Computed values

A surface N atom (bonded to H and Si, and to Si of the adsorbate; level with the adsorbate-free surface's top heavy atom) beside the adsorbed product of the step N-H* + N-Si(SiCl3)Cl2* → (N)2Si(SiCl3)Cl* + HCl (earlier: Si2Cl6 binds at N-H and loses Cl as HCl; SiCl3 = trichlorosilyl) on β-Si3N4(0001) with 6.0 NH2 and 6.0 NH per nm² (coverage 0.67 per nm²) was studied in PBEsol ΔSCF on r2SCAN+rVV10 geometries (remark: its lab check passed, but had no case like this; the product may have lower forms), where its core-level N 1s binding energy (from the vacuum level of the adsorbate-free surface, calibrated to one measured line) equals 401.54 eV and its core-level N 1s binding-energy shift (relative to the substrate's own line) equals 0.98 eV.